DFT results

When Ca3P2 (space group P-3m1) (+2% uniaxial strain along [11-20]) is calculated with DFT-PBEsol, the lowest q = 0 optical phonon frequency ν_opt (minus sign if imaginary) is 147.2 cm^-1, the orientationally averaged electronic relative permittivity εr,∞ is 8.227 and the directionally averaged long-wavelength refractive index is 2.868. We ran PET-OMat-S (machine-learned potential) on NiAs-type manganese monoselenide (-1% uniaxial strain along [1-100]) and found that its lowest q = 0 optical phonon frequency ν_opt (minus sign if imaginary) is 126.8 cm^-1. We ran SevenNet-0 (machine-learned potential) on AgNi2PdSi4 (space group Pm, No. 6) (remark: doubtful: it relaxed to a cell whose proportions differ from the given one's by over 8%) and found that its lowest q = 0 optical phonon frequency ν_opt (minus sign if imaginary) is 73.32 cm^-1. When Be2PtRu (space group P4/mmm, No. 123) (at 4 GPa) is calculated with DFT-PBE (remark: doubtful), the lowest q = 0 optical phonon frequency ν_opt (minus sign if imaginary) is 218.8 cm^-1. We ran MACE-MPA-0+D3(BJ) (machine-learned potential) on LaLuSe3 (space group P2_1/m, No. 11) (remark: doubtful: it relaxed to a cell whose proportions differ from the given one's by over 8%) and found that its lowest q = 0 optical phonon frequency ν_opt (minus sign if imaginary) is 39.01 cm^-1. We ran DFT-r2SCAN on CInY3 (space group Pm-3m, No. 221) (+1.2% biaxial strain in the (110) plane) and found that its lowest q = 0 optical phonon frequency ν_opt (minus sign if imaginary) is 92.68 cm^-1. When hexagonal NiSe (space group P63/mmc) (at 5 GPa) is calculated with DFT-PBEsol, the lowest q = 0 optical phonon frequency ν_opt (minus sign if imaginary) is 110.2 cm^-1. When Al4NP2Sb (space group Pmm2, No. 25) is calculated with DFT-PBEsol, the lowest q = 0 optical phonon frequency ν_opt (minus sign if imaginary) is 70.29 cm^-1. We ran MACE-MPA-0 (machine-learned potential) on MnNiS2 (space group R-3m, No. 166) and found that its lowest q = 0 optical phonon frequency ν_opt (minus sign if imaginary) is 24.18 cm^-1. We ran DFT-PBEsol on AlNO4 (space group I-4, No. 82) and found that its lowest q = 0 optical phonon frequency ν_opt (minus sign if imaginary) is 177.6 cm^-1, its orientationally averaged electronic relative permittivity εr,∞ is 2.743, its directionally averaged long-wavelength refractive index is 1.656 and its linear birefringence (e-ray index minus o-ray index) is -0.004. We ran PET-OMat-S (machine-learned potential) on As2Ga6PSb3 (space group Pm, No. 6) and found that its lowest q = 0 optical phonon frequency ν_opt (minus sign if imaginary) is 40.82 cm^-1. When NaScO2 (space group I41/amd) (at 3 GPa) is calculated with DFT-PBEsol, the lowest q = 0 optical phonon frequency ν_opt (minus sign if imaginary) is 135.3 cm^-1, the orientationally averaged electronic relative permittivity εr,∞ is 4.229, the directionally averaged long-wavelength refractive index is 2.056 and the linear birefringence (e-ray index minus o-ray index) is 0.008. When ordered Hf0.5Ti0.5O2 (space group I-4m2, No. 119) (+2.4% biaxial strain in the (001) plane) is calculated with DFT-PBEsol, the lowest q = 0 optical phonon frequency ν_opt (minus sign if imaginary) is -197.4 cm^-1. When Au5Sr (space group P6/mmm, No. 191) (+1.5% uniaxial strain along [0001], other dimensions held) is calculated with DFT (LDA), the lowest q = 0 optical phonon frequency ν_opt (minus sign if imaginary) is 43.62 cm^-1. When ordered Ge0.25Si0.75O2 (space group Immm, No. 71) (+4.5% shear strain between [010] and [100]) is calculated with DFT-PBEsol, the lowest q = 0 optical phonon frequency ν_opt (minus sign if imaginary) is 196.5 cm^-1. We ran MACE-MPA-0 (machine-learned potential) on CdMgO3Zn (space group P3m1, No. 156) (-0.5% biaxial strain in the (0001) plane) and found that its lowest q = 0 optical phonon frequency ν_opt (minus sign if imaginary) is 29.93 cm^-1. We ran DFT-PBEsol on ordered Sc0.5Ga0.5N (space group P4/mmm, No. 123) and found that its lowest q = 0 optical phonon frequency ν_opt (minus sign if imaginary) is 108.2 cm^-1. We ran PET-OMAD-S (machine-learned potential) on AgP2Ta (space group R-3m, No. 166) and found that its lowest q = 0 optical phonon frequency ν_opt (minus sign if imaginary) is 34.67 cm^-1. We ran DFT-PBEsol on BaHfO6SrTi (space group F-43m, No. 216) and found that its lowest q = 0 optical phonon frequency ν_opt (minus sign if imaginary) is -67.90 cm^-1. When 2H beta-gallium monoselenide (+1.6% biaxial strain in the (0001) plane) is calculated with PET-OMat-S+D3(BJ) (machine-learned potential), the lowest q = 0 optical phonon frequency ν_opt (minus sign if imaginary) is 18.64 cm^-1. When NiAs-type PtSn (-1% uniaxial strain along [11-20]) is calculated with optB88-vdW, the lowest q = 0 optical phonon frequency ν_opt (minus sign if imaginary) is 63.87 cm^-1. When Mo2NbO10Ti (space group P4mm, No. 99) is calculated with PET-OMat-S (machine-learned potential), the lowest q = 0 optical phonon frequency ν_opt (minus sign if imaginary) is 88.41 cm^-1. When FePdNi2 (space group P4/mmm) is calculated with PET-OMat-S (machine-learned potential), the lowest q = 0 optical phonon frequency ν_opt (minus sign if imaginary) is 145.9 cm^-1. When B20 cobalt monosilicide (space group P2_13, No. 198) (-0.5% biaxial strain in the (001) plane) is calculated with PET-OMat-S (machine-learned potential), the lowest q = 0 optical phonon frequency ν_opt (minus sign if imaginary) is 182.7 cm^-1. We ran PET-MAD-S 1.6+D3(BJ) (machine-learned potential) on dicesium tin hexaiodide double perovskite (-2% biaxial strain in the (001) plane) and found that its lowest q = 0 optical phonon frequency ν_opt (minus sign if imaginary) is 10.58 cm^-1. When Ge2HfSi (space group P-4m2, No. 115) is calculated with DFT-PBEsol, the lowest q = 0 optical phonon frequency ν_opt (minus sign if imaginary) is -36.62 cm^-1. When Ge2HfO6Sn (space group P4/mmm, No. 123) is calculated with r2SCAN+rVV10, the lowest q = 0 optical phonon frequency ν_opt (minus sign if imaginary) is -244.4 cm^-1. We ran DFT-PBEsol on Sc3In2N5 (space group I4/mmm) and found that its lowest q = 0 optical phonon frequency ν_opt (minus sign if imaginary) is 107.3 cm^-1. When AuCu3-type ScIn3 (space group Pm-3m) is calculated with PET-OMat-S (machine-learned potential), the lowest q = 0 optical phonon frequency ν_opt (minus sign if imaginary) is 83.23 cm^-1. We ran PET-OMat-S (machine-learned potential) on PbSi4C4Sn (space group P3m1) and found that its lowest q = 0 optical phonon frequency ν_opt (minus sign if imaginary) is 19.10 cm^-1. We ran PET-OMAD-S (machine-learned potential) on ordered Sn0.25Ge0.75Te (space group C2/m, No. 12) and found that its lowest q = 0 optical phonon frequency ν_opt (minus sign if imaginary) is -48.32 cm^-1. We ran SevenNet-l3i5 (machine-learned potential) on ThTc2Si2 (space group I4/mmm) (+1.6% biaxial strain in the (001) plane) and found that its lowest q = 0 optical phonon frequency ν_opt (minus sign if imaginary) is 57.09 cm^-1.